{"formula": "AlN(0001) with θ(NH2) = 0.75 and θ(NH3) = 0.25 per top-layer Al atom", "case": "reaction N-H* + Hf(MeCp)2Me(OMe) → N-Hf(MeCp)2Me* + MeOH (with that N pulled off the surface, so that the unit has no bond to the surface; Hf(MeCp)2Me(OMe) = methoxo(methyl)bis(methylcyclopentadienyl)hafnium), supercell area 1.00 nm², p_gas = 10 Pa", "xc": "transition-state theory on rev-vdW-DF2//r2SCAN+rVV10", "remark": "this method missed its lab check on sticking probabilities; a higher saddle may lie on the way; the polar slab has an unscreened field; with estimated vibrations", "log10 of the surface reaction rate constant relative to the adsorbed state, k in s⁻¹, T = 250 °C": -9.2}
{"formula": "gas-phase reaction CH3CH(CH3)NCHCHNH → CH3CHCH3 + NHCHCHN", "xc": "a collision-limit estimate on CCSD(T)//PBE0-D3(BJ) with Lindemann falloff", "remark": "not checked against measurements", "log10 of the upper-bound first-order rate constant (s⁻¹) at 300 °C under 100 Pa of N2": -9.0}
{"formula": "O interstitial in amorphous In-Ga-Zn-O (In:Ga:Zn = 2:3:1)", "case": "E_F at the CBM, referenced to ½O2", "xc": "HSE06 (relaxed in HSE06)", "remark": "a learned potential made the glass; not checked against measurements, and a related check on crystals missed", "σ of the defect formation energy E^f over all sampled sites for q = 0 [eV]": 0.23, "σ of the defect formation energy E^f over all sampled sites for q = -1 [eV]": 0.31, "σ of the defect formation energy E^f over all sampled sites for q = -2 [eV]": 0.36}
{"formula": "surface dissociation step Al(CH3)F2* + * → Al(CH3)F* + F* on Al/Co-terminated CoAl(110)", "xc": "harmonic transition-state theory on optB88-vdW//rev-vdW-DF2", "remark": "the same calculation in rev-vdW-DF2 missed its lab check on barriers", "log10(k_f/s⁻¹) at 200 °C": 6.7, "log10(k_f/s⁻¹) at 300 °C": 7.9, "log10(k_f/s⁻¹) at 400 °C": 8.7, "log10 of the reverse rate coefficient in s⁻¹ per surface site at 300 °C, for unit coverages of the reacting species": 12.0, "log10 of the reactive sticking probability at 300 °C": 0.0}